The Cu_Ni defect in NiSi₂V₂ (space group C2/m) (on 1 of 6 sublattice sites) was studied in GGA-PBEsol, where its density of electronic states g(E) within roughly 0.4 eV on either side of the Fermi level equals 0.682 states/eV per atom. Within HSE12, Mg substituting for In (10-fold site) in RhIn5 (space group I4/mcm) (1 in 20) is found to have a density of electronic states g(E) within roughly 0.4 eV on either side of the Fermi level of 0.358 states/eV per atom.